Calculated properties

1. first-order saddle point for C diffusion into the stepped Rh(211) surface, C coverage 1.4 atoms/nm², between the most stable surface site and the most stable subsurface site up to 2.15 Å deep: rev-vdW-DF2 maximum host-atom displacement 0.70 Å, host-lattice strain energy 1.35 eV
2. β-Si3N4(0001) with 6.0 NH2 and 6.0 NH per nm², band of the symmetric N-H stretch of weakly hydrogen-bonded NH2 bonded to Si (one mode per cell) at the reacting site after the step N-H* + Si(nPr)(OMe)3 → N-Si(nPr)(OMe)2* + MeOH, 1.5 nm² cell: PBEsol (remark: the product may have lower forms) mean length of the bonds involved in the stretch 1.023 Å
3. rutile TiO2 with 4 P for Ti and 1 Ti vacancy in 16 formula units, lowest arrangement found, stress-free, space group P1, the ideal rutile cell's axes a ≤ b, single domain at 0 K and fixed strain: LDA (remark: the same calculation in r2SCAN+rVV10 missed its lab check; the rutile cell can't hold a distortion that may lower it; the cell is polar, so this may be a frozen ferroelectric's response; undoped rutile TiO2 comes out much too soft) average static dielectric constant 32.5, ε$_a$(0) 28.9, zero-frequency dielectric constant for E ∥ b 32.4, static permittivity ε$_c$ 36.1
4. orthorhombic (Pca2_1) Hf$_{0.5}$Zr$_{0.5}$O$_2$(001) ferroelectric capacitor with O-terminated IrO$_2$(100) electrodes at zero bias, 8 cation planes thick, ordered alloy, rutile IrO2 strained to fit the film, abrupt single-domain model, polarization counted from cubic fluorite, with 1/2 O added and 1/2 H added for each outermost cation at its top interface, polarized away from the top interface, at the interface that the polarization points toward: r2SCAN+rVV10 (remark: not checked against measurements; the film reconstructed here) number of contacts per unit area between film O and electrode Ir atoms 7.6 per nm², minimum O(film)–Ir(electrode) interatomic distance d$_{min}$ 1.90 Å, average O(film)–Ir(electrode) bond length 2.02 Å, number of contacts per unit area between film Hf and electrode O atoms 5.0 per nm², minimum Hf(film)–O(electrode) interatomic distance d$_{min}$ 2.04 Å, average Hf(film)–O(electrode) bond length 2.13 Å
5. θ-TaN(0001) terminated by a full layer of NH at the sites of the next N layer, reaction N-TaCl4* + H → N-TaCl3* + HCl (ligand's removal by a hydrogen atom; following N-H* + TaCl5 → N-TaCl4* + HCl; the grafted Ta is bonded to one N of the surface), lateral cell area of 0.89 nm²: r2SCAN+rVV10 (remark: not checked against measurements; its electronic state is in doubt) adsorption energy before reaction (negative if bound) -0.15 eV
6. ferroelectric Pca2_1 Hf$_{0.5}$Zr$_{0.5}$O$_2$(001) film sandwiched between Pd(110) electrodes under short-circuit conditions, idealized single-domain stack with sharp interfaces, ordered alloy film of 8 cation planes, its in-plane lattice imposed on cubic close-packed Pd, polarization taken as the change from cubic fluorite: RPBE on r2SCAN+rVV10 geometries (remark: not checked against measurements; an electrode reconstructed) normal component of the electric field within the film (negative if directed against the polarisation) 2.8 MV/cm
7. quartz (SiO$_2$) [P3$_2$21], complex of interstitial H and an Al atom occupying a Si lattice site, lowest-energy structure taken separately for each charge: HSE06 (remark: the supercell may bias an open shell's anisotropy; not checked against measurements) ε(+1/0) − E$_{VBM}$ at ΔV/V = -1.5% (hydrostatic) 0.196 eV, ε(+1/0) − E$_{VBM}$ at ΔV/V = +1.5% (hydrostatic) 0.195 eV, (+1/0) charge transition level above the VBM at -2% biaxial strain in the (001) plane 0.184 eV, (+1/0) charge transition level above the VBM at +2% biaxial strain in the (001) plane 0.195 eV, ε(+1/0) − E$_{VBM}$ for the lowest-energy orientation under [100] uniaxial stress at -1% strain 0.207 eV, ε(+1/0) − E$_{VBM}$ for the lowest-energy orientation under [100] uniaxial stress at +1% strain 0.194 eV
8. SiH$_2$I$_2$* → SiH$_2$I* + I* on Cl-precovered, Si-terminated NiSi$_2$(111) (8.7 Cl/nm²), lateral cell area: 1.15 nm²: r2SCAN+rVV10//rev-vdW-DF2 (remark: the same calculation in rev-vdW-DF2 missed its lab check on clean surfaces' barriers; the surface itself rearranges; the layer rearranges into a higher form than its reference, and a lower one may exist; an adsorbed state may be short-lived; the barrier may be too high, as the path starts above the reactants' lowest state) reverse barrier height, E$_b$,rev, from products at infinite separation on the surface 1.07 eV
9. O vacancy with added OH near the interface of SiO2 on Si0.75Ge0.25(001) strained to Si, Si$_{0.75}$Ge$_{0.25}$ side of interface 1, d = 0.3 Å: HSE06 (remark: one site in one model) M$_{tot}$ (spin) for charge state +1 0.00 μ_B
10. reaction Ru(C6H6)(chd)* → Ru(C6H6)* + chd* on Al-terminated RuAl(100) precovered with 1.2 chd per nm², 1.61 nm² cell, chd: 1,3-cyclohexadiene: rev-vdW-DF2 (remark: this method missed its lab check on clean surfaces' barriers; no saddle, and the path may rise further) E$_a$ along the proposed path (from the adsorbed reactant) 3.26 eV, highest energy on the proposed pathway, relative to the vapor-phase reactant 2.47 eV
11. gaseous MoCpCl2, name: dichloro(cyclopentadienyl)molybdenum: G0W0@ωB97X-D3(BJ)//ωB97X-D3(BJ) (remark: not checked against measurements) E$_B$ of occupied level 1 (numbered from the HOMO, degenerate levels grouped) 7.7 eV, E$_B$ of occupied level 2 (numbered from the HOMO, degenerate levels grouped) 8.4 eV, E$_B$ of occupied level 3 (numbered from the HOMO, degenerate levels grouped) 9.2 eV, E$_B$ of occupied level 4 (numbered from the HOMO, degenerate levels grouped) 9.9 eV, E$_B$ of occupied level 5 (numbered from the HOMO, degenerate levels grouped) 10.1 eV, E$_B$ of occupied level 6 (numbered from the HOMO, degenerate levels grouped) 10.6 eV
12. Zn$_2$SnO$_4$ (P$_{4122}$) with In at 3.1×10²¹ cm⁻³ on 12.5% of Zn sites, charge-neutral periodic doping, site bonded to 4 oxygen atoms, cell fixed to the undoped r2SCAN lattice, dopant site symmetry 2, no spin-orbit interaction: r2SCAN (remark: not checked against measurements; another form is close in energy, and other methods may prefer it) band velocity renormalization v/v$_{undoped}$ at the Fermi surface (corrected for Brillouin-zone folding) 1.01, retained spectral weight (unfolded band, Fermi surface) 90 %, indium admixture in the band at the Fermi energy 17 %, projected weight of the undoped band on the atom to be replaced, at the Fermi surface 3.3 %
13. clean C54-TiSi$_2$(001), surface Ti atom (bonded to 7 Si, and to N and Ti of the adsorbate; 0.2 Å above the adsorbate-free surface's top heavy atom) beside reacted Ti(NEtMe)4 (split into C9H24N3Ti (on Si and Ti) and C3H8N (on Ti)), at a coverage of 0.64/nm²: RPBE ΔSCF on r2SCAN+rVV10 geometries (remark: its lab check passed, but had no case like this; the thin slab distorts; the surface is metastable, as it has a lower form; other products may be lower) Ti 2p3/2 binding energy shift relative to the substrate peak 0.79 eV
14. GaN, complex of interstitial H and a S atom occupying a N lattice site, net spin moment: 1 μB for charge +1, 0 μB for charge 0, metastable defect configuration for charge +1: HISS (remark: one charge is never the lowest (negative U); the pair isn't bound at some charges; this method missed its lab check) transition level ε(+/0) measured from the VBM 1.61 eV, transition level ε(+/0) measured down from the CBM 2.45 eV
15. 4H-SiC, complex of interstitial F and a Mg atom occupying a Si lattice site, 4H polytype, charge -1, C1 but nearly Cs symmetry, local vibrational mode: the highest of 6 found about its light atoms, mainly a stretch of C-F: r2SCAN (remark: the structure changed as it relaxed; further local modes may be missing) ²⁴Mg → ²⁶Mg isotope shift of the harmonic frequency (defect Mg atom substituted) -0.9 1/cm, change in harmonic vibrational frequency when carbon-13 replaces one carbon-12 atom 1.43 Å from the defect's fluorine -15.8 1/cm
16. wurtzite ZnO [P63mc], Pd on Zn's site, charge 0, spin 1, about Cs symmetry, nucleus: Pd with 4 O at 2.12 to 2.14 Å, part of the defect and with the most spin: HSE06 (remark: transition-metal guests' couplings missed their lab check; the orbital term is left out, and may be large) ¹⁰⁵Pd hyperfine tensor eigenvalue of smallest absolute value 71.0 MHz, middle principal ¹⁰⁵Pd hyperfine interaction constant by absolute value 91.0 MHz, largest-magnitude eigenvalue of the ¹⁰⁵Pd hyperfine tensor A 94.0 MHz, core-polarization contribution to the ¹⁰⁵Pd Fermi-contact hyperfine term 22.9 MHz
17. cubic In$_2$O$_3$, complex of a W atom occupying an In lattice site and a N atom occupying an O lattice site, charge +2, C1 symmetry, local vibrational mode: the 3rd highest of 6, mostly of atoms other than the defect's N: PBEsol at r2SCAN's lattice (remark: its lab check passed, but had no case like this; may lie within the host's longitudinal optical band) ω$_{harm}$ 631 1/cm
18. amorphous In-Ga-Zn-O (In:Ga:Zn = 1:2:1), Zn atom (bonded to 4 O; 3.20 Å from the defect) at an O vacancy holding one H (charge +1; as H on metal; the missing O was bonded to 2 Ga and 1 Zn; nearest metals Ga at 1.7 Å, Zn at 2.2 Å, Ga at 2.9 Å, Ga at 3.0 Å and Zn at 3.3 Å): HSE06 on r2SCAN geometries (remark: such values missed their lab check; a learned potential made the glass; includes a lasting rearrangement of the glass) ⁶⁷Zn quadrupolar coupling constant C_Q -30.4 MHz
19. gaseous Ni(OH)(dmamp), name: (1-dimethylamino-2-methyl-2-propoxo)(hydroxo)nickel: ωB97M-V//ωB97X-D3(BJ) (remark: not checked against measurements; spin-contaminated) ionisation energy (vertical) 8.58 eV
20. the aqueous cleavage of the In-As bond of In(OH)2(H2O)-AsH2 (a cluster model of InAs) by OH⁻, 1 further explicit water, etchant at 1 mol/L, hydrolysis: DLPNO-CCSD(T)/CBS//B3LYP-D4 plus ωB97M-V/SMD solvation (remark: this method missed its lab check; includes the metal's uptake of water; the metal may hold too few waters; with so few waters the separated reactants lie too high, so the etchant seems too reactive) G(reactant complex) − G(separated reactants) at 25 °C -53.5 kJ mol⁻¹, Gibbs free energy of the 1st TS referenced to reactants at infinite separation, In–As bond cleavage, T = 25 °C 53.2 kJ mol⁻¹, Gibbs energy of the intermediate relative to the separated reactants, with the bond broken and no new group other than water on the metal, 25 °C 43.7 kJ mol⁻¹, ΔG(separated reactants → TS2) at 25 °C (H transfer) 54.5 kJ mol⁻¹, G$_{rel}$ of the product complex (25 °C, reference: infinitely separated reactants) -10.0 kJ mol⁻¹
21. clean Mo(110) surface, O atom (in C5H13O2Si; bonded to C and Si, and to 2 Mo of the surface) of reacted Si(nPr)(OMe)3 (split into C5H13O2Si (on Mo) and CH3O (on Mo)), at a coverage of 0.65/nm²: PBEsol ΔSCF on r2SCAN+rVV10 geometries (remark: not checked against measurements; other products may be lower) core-level O 1s binding-energy shift (relative to O bonded to C and Si in gaseous Si(nPr)(OMe)3, after adding the adsorbate-free surface's work function) -0.21 eV
22. bond cleavage in NH$_3$* yielding NH$_2$* and H* on the (211) facet of Ir after preadsorption of 1.6 C5H4Et per nm², lateral cell area: 1.82 nm²: rev-vdW-DF2 (remark: this method missed its lab check on clean surfaces' barriers; any barrier to entering the layer is left out) E$_a$,app (from the gas-phase reactant) -0.24 eV
23. splitting of surface-bound IrCl(CO)$_3$ into surface-bound Ir(CO)$_3$ and Cl on the Al/Ir-terminated (110) face of IrAl already carrying 5.9 CH$_3$ adsorbates per square nanometer, lateral cell area: 1.02 nm²: rev-vdW-DF2 (remark: this method missed its lab check on clean surfaces' barriers; the saddle has no imaginary mode on a rigid slab) activation energy from the adsorbed reactant 0.36 eV, E$_a$,app (from the gas-phase reactant) -2.27 eV
24. a shorted capacitor of polar (Pca21) HfO2 (001) between Ti-ended TiN(111) electrodes, 8 cation planes thick, rock-salt TiN strained to fit the film, abrupt single-domain model, polarization counted from cubic fluorite: spin-polarized r2SCAN+rVV10 on geometries relaxed without spin (remark: the same calculation in r2SCAN+rVV10 missed its lab check; includes any change in the interface's bonding) Φ$_n$(P away from electrode) − Φ$_n$(P toward electrode) -0.15 eV